DFT results

[DFT-r2SCAN] (10-10) hexagonal La-Co-Ga compound LaCo3Ga2 surface (P6/mmm), terminated by a half layer of Co over LaCoGa2: work function = 3.82 eV
[DFT-r2SCAN] (001) gamma''-NbNi3 surface (I4/mmm), terminated by NbNi over 2 Ni: work function = 4.29 eV
[DFT-r2SCAN] Sc6Al2O (Fm-3m), (111) surface, ending in half a plane of O over Sc3Al: work function = 3.74 eV
[DFT-r2SCAN] (100) cubic U-V-Al compound UV2Al20 surface (Fd-3m), terminated by U (out of UAl4) over 4 Al: work function = 3.68 eV
[DFT-r2SCAN] orthorhombic strontium iridium boride (Sr2Ir5B4) (Fmmm), (111) surface plane, terminated by Ir over Sr: work function = 3.56 eV
[DFT-r2SCAN] tetragonal scandium zirconium nitride (ScZrN2) (P4/mmm), (100) surface plane, terminated by a half layer of ZrN over ScN: work function = 1.95 eV
[DFT-r2SCAN] (10-11) hexagonal Ti2GeN surface (P6_3/mmc), terminated by Ti over N: work function = 3.56 eV
[DFT-r2SCAN] YPtSb (F-43m), (100) surface, ending in YSb over Pt: work function = 3.02 eV